DFT results

| Compound | Symmetry | Method | Interband ε2 at 0.5 eV | Interband ε2 at 0.75 eV | Interband ε2 at 1 eV | Interband ε2 at 1.25 eV | Interband ε2 at 1.5 eV | Interband ε2 at 2 eV |
|---|---|---|---|---|---|---|---|---|
| BaIr2Al5 | Immm | DFT (r2SCAN) | 36 | 23 | 24 | 22 | 16 | 9.6 |